Computed values

Formula & Symmetry & Case & Theory & Remark & Result & measured \\
\hline
4H-ZnS (11-20) & - & 5.7-Å-thick slab & PBE0 & - & electron affinity (EA) 2.61 eV & ZnS (zincblende, F-43m): electron affinity = 3.9 eV \\
ZrHfTi2O8 & Pm & - & LDA & - & ZrTi3O8–ZrHf3O8 mixing energy (Pm endmembers as reference) 6.116 meV atom⁻¹ & - \\
CrWB2 (010) & Amm2 & 4.5-Å-thick slab & PBE & doubtful & surface energy per unit area 3.94 J m-2 & - \\
Sn3GeO4 & P21 & sheet, 2 layers & LDA & doubtful & E_vac − E_VBM 4.88 eV & - \\